First-principles data

Li$_2$Ba$_4$Cd$_3$P$_6$ (Cmcm) | DD-r2SCANH with spin-orbit coupling | energy by which the lowest direct gap exceeds the band gap with the DD-r2SCANH functional 0.05 eV
L12 Pt$_3$Cd, (111) face | r²SCAN | WF 5.01 eV
Zr$_5$C$_3$As$_2$ (R$\bar{3}$m), (01$\bar{1}$8) face | GGA-PBEsol | surface energy 1.90 J/m2
AgMo$_6$Se$_8$ (R$\bar{3}$), (01$\bar{1}$2) face | r²SCAN | WF 5.34 eV
BaCuZn$_2$ (Cmcm), (010) face | the study of adsorption in HSE06+D4 (starting from r2SCAN's structures) | H* adsorption energy ΔE$_{ads}$ (hybrid DFT, HSE06+D4) -0.62 eV
VS$_2$Cl$_2$ (P$\bar{1}$), (100) face | r2SCAN+D4 | surface energy 0.20 J/m2
Sc16IrC8 (P-3m1) | r²SCAN | maximum local magnetic moment 0.11 Bohr magnetons | μ$_{0M}$ 0.00 T | spin polarization ratio at the Fermi energy (absolute value) 0.00 %
layered LiMoO2 (R-3m) | GGA-PBEsol | net magnetization 0.00 Bohr magnetons per atom